Computed values

hexagonal MoZrS4 [P-6m2], under uniaxial strain of +1.6% in the [0001] direction by PBE+D3(BJ) -> strain energy Es 0.626 meV per atom, axial stress under uniaxial loading (tensile positive) 0.788 GPa
tetragonal PtRuMn6N2 [P4/mmm], +1.5% biaxial strain parallel to (001) by MACE-MPA-0 (machine-learned potential) -> average volume per atom 11.4 Å³ per atom
monoclinic AlIn7P6As2 [Pm] by DFT-LDA -> average electron effective mass 0.05 m_0
rhombohedral GaIn3Se2S2 [R3m], +1% biaxial strain parallel to (0001) by PBE+D3(BJ) -> perpendicular strain ε⊥ along the (0001) normal -0.703 %
Sn3Si3C4Ge2 [P3m1], -4.5% uniaxial strain along [1-100], other dimensions held by rev-vdW-DF2 -> density of electronic states g(E) within roughly 0.4 eV on either side of the Fermi level 0.156 states/eV per atom, strain energy Es 20.06 meV per atom, axial stress under uniaxial loading (tensile positive) -8.264 GPa
tetragonal MnAg2SiO5 [P4/nmm] by DFT (r2SCAN) -> maximum local spin moment 3.730 μB
Ga3N2As [P3m1] by DFT (PBE) -> density of electronic states g(E) within roughly 0.2 eV on either side of the Fermi level 0.128 states/eV per atom, Drude plasma energy ħω_p averaged over directions 2.697 eV, Drude ħω_p (ab-plane component) 3.062 eV, free-carrier plasma energy in the c direction 1.754 eV, directionally averaged resistivity–mean free path product 44.87 10⁻¹⁶ Ω m², ρ0λ within the basal plane 35.86 10⁻¹⁶ Ω m²
orthorhombic Sn2GeSi [Pmm2], (100) in-plane biaxial strain of +1.5%, no out-of-plane cell relaxation by DFT (PBE) -> density of electronic states g(E) within roughly 0.2 eV on either side of the Fermi level 0.074 states/eV per atom
trigonal Bi2Te [P-3m1] by PBE+D3(BJ) -> average volume per atom 33.5 Å³ per atom
rhombohedral perovskite AlBiO3, under uniaxial strain of -2.4% in the [0001] direction by PET-MAD-S 1.6 (machine-learned potential) -> average volume per atom 10.9 Å³ per atom
rhombohedral PtHfZrSe6 [R3] by rev-vdW-DF2 -> average volume per atom 24.0 Å³ per atom
cubic FeMn [Pm-3m] by DFT-LDA -> density of electronic states g(E) within roughly 0.2 eV on either side of the Fermi level 1.263 states/eV per atom, mean magnitude of the group velocity on the Fermi surface 2.847 10⁵ m/s, DOS spin polarization near EF 53.80 %, maximum local spin moment 1.589 μB